Simulation summary

Hf3ZrMn2GaSb2 in Amm2; DFT-PBEsol (remark: not the ground state; doubtful: the cell and its end members may not have kept one structure); energy of mixing from Hf3Zr3GaSb2 and Hf3Mn3GaSb2 in the P-62m structure: 60.16 meV/atom